Formula  Symmetry  Case  Functional  Remark  Result  measured
GeSi5  C222  -  LDA  doubtful: it includes the strain energy of another functional's geometry  ΔH_f 0.01 eV atom⁻¹  -
BaAg2TiTeS2Se  P1, no. 1  -  HSE06  -  conduction-band effective mass 1.49 mₑ  -
Ba2In7Sn  P-4m2, no. 115  -1% [110] uniaxial strain  PBEsol  -  mean atomic volume 29.5 Å³/atom  -
Ba2BiAsO6  Fm-3m  -  HSE06  -  calculated E_gap 2.62 eV  -
Ru3Co2Si5  R-3m, no. 166  -  PBEsol  -  mean density of states in a window of roughly ±0.2 eV centred on E_F 0.514 states/eV per atom; spin polarization P close to the Fermi level 41.51 %; maximum atom-resolved spin moment 0.602 Bohr magnetons  -
As4SeS  P-3m1  -  r²SCAN+rVV10  -  density ρ 5.277 g/cm3; average nearest-neighbor distance 2.540 Å; lattice parameter a 3.646 Å; lattice constant c 22.45 Å; As-site bond distance averaged over the first neighbor shell 2.732 Å  -
Ge2TeS3  C2, no. 5  -  AM05  -  median of the optical transition energies 4.583 eV  -
Sc2SeO5  Aem2, no. 39  -  r²SCAN+rVV10  -  mean atomic volume 12.2 Å³/atom  -
L12 PtNi3  Pm-3m, no. 221  -  LDA  -  mean density of states in a window of roughly ±0.2 eV centred on E_F 1.709 states/eV per atom; ⟨v_F⟩ 2.486 10⁵ m/s; spin polarization P close to the Fermi level -57.94 %; maximum atom-resolved spin moment 0.627 Bohr magnetons  -
MgZn5S6  C222, no. 21  -1% [001] uniaxial strain  r2SCAN  -  direction-averaged hole mass m_h (harmonic mean) 0.568 mₑ; median of the optical transition energies 6.916 eV; E_strain 0.387 meV per atom; uniaxial stress (tension positive) -0.564 GPa  -
MoWCoAl6  P2, no. 3  -  vdW-DF2  -  mean density of states in a window of roughly ±0.2 eV centred on E_F 0.523 states/eV per atom  -
Ba2HgS3  Pnma, no. 62  -  HSE06  -  mean atomic volume 28.6 Å³/atom  -
TiWCSi  R3m, no. 160  +2.4% biaxial strain parallel to (0001), zero out-of-plane strain  rSCAN  -  mean density of states in a window of roughly ±0.2 eV centred on E_F 0.653 states/eV per atom; ⟨v_F⟩ 3.635 10⁵ m/s  -
BaNiF6  R-3m  +3% biaxial strain in the (0001) plane  SevenNet-l3i5 (machine-learned potential)  -  mean atomic volume 14.7 Å³/atom  -
Ir2PtCu  P4/mmm, no. 123  -  r²SCAN+rVV10  -  mean density of states in a window of roughly ±0.2 eV centred on E_F 1.032 states/eV per atom; ⟨v_F⟩ 4.028 10⁵ m/s  -
W2MoCo3  Pmm2, no. 25  +2.4% biaxial strain parallel to (010), zero out-of-plane strain  r2SCAN  doubtful  E_strain 26.67 meV per atom  -
monoclinic In2Ge2O7  -  +3% [001]/[010] shear strain  r2SCAN  -  calculated E_gap 2.67 eV  unstrained In2Ge2O7 (C2/m): band gap 4.43 eV
In5AuAlN7  R3m  on the lattice of In5GaAlN7  r2SCAN  -  mean density of states in a window of roughly ±0.4 eV centred on E_F 0.194 states/eV per atom  -
CsHF2  P63/mmc  -  HSE06  -  density ρ 2.991 g/cm3; average nearest-neighbor distance 1.608 Å; lattice parameter a 4.648 Å; mean distance d_avg of the 6 nearest atoms from the Cs site 3.035 Å  CsHF2 (tetragonal, I4/mcm): density 3.86 g/cm³ (298 K)
TaAl2  Pnma, no. 62  -  r2SCAN  -  mean density of states in a window of roughly ±0.4 eV centred on E_F 0.368 states/eV per atom; relative energy vs. the P6422 polymorph -241.8 meV per atom  -
Ti3PbO  Pm-3m  -  r²SCAN+SOC  -  mean density of states in a window of roughly ±0.2 eV centred on E_F 0.665 states/eV per atom; maximum atom-resolved spin moment 1.031 Bohr magnetons; maximum absolute m_orb over all atomic sites 0.007 Bohr magnetons  -
ZrNbCrC  P-6m2, no. 187  -  BEEF-vdW  -  magnetic moment 0.21 μB per atom  -
Ga2AlPS3  Cm, no. 8  -  MACE-MPA-0 (machine-learned potential)  -  ΔH_f -0.72 eV atom⁻¹  -
Fe6Co2Pt3Ni  Amm2, no. 38  (100) plane strained biaxially by +2.25%  SevenNet-l3i5 (machine-learned potential)  -  E_strain 7.640 meV per atom; mean in-plane normal stress in the tension-positive convention 3.808 GPa  -
M'-type LuTaO4  -  +2% biaxial strain parallel to (100), zero out-of-plane strain  PBEsol  -  direction-averaged hole mass m_h (harmonic mean) 1.366 mₑ; E_strain 8.041 meV per atom; mean in-plane normal stress in the tension-positive convention 5.338 GPa  -
BaCd2Al  Cmcm, no. 63  -  r2SCAN  -  mean density of states in a window of roughly ±0.2 eV centred on E_F 0.557 states/eV per atom  -
Hg3Ag  Pmm2, no. 25  same cell size and shape as Au3Ag  LDA  doubtful  ⟨v_F⟩ 12.64 10⁵ m/s  -
CsKI2O6  Pm, no. 6  (001) plane strained biaxially by -0.75%  PBEsol  -  conduction-band effective mass 0.48 mₑ  -
Hf2WPt  P4/mmm, no. 123  -  PET-OMAD-S (machine-learned potential)  -  K_0 178 GPa  -
Ga3AlN2As2  Pm, no. 6  (001) plane strained biaxially by +2%  PET-OMat-S (machine-learned potential)  -  E_strain 6.964 meV per atom; mean in-plane normal stress in the tension-positive convention 3.302 GPa  -
RuSi  Fm-3m, no. 225  -  PBEsol  -  ΔH_f 0.01 eV atom⁻¹  RuSi (phase not stated): formation enthalpy -84.098 kJ/mol
Au8SiGe3S12  P1, no. 1  -  r2SCAN  -  density ρ 6.363 g/cm3; average nearest-neighbor distance 2.256 Å; lattice parameter a 6.171 Å; b-axis lattice constant 8.005 Å; lattice constant c 11.66 Å; Au-site bond distance averaged over the first neighbor shell 2.677 Å  -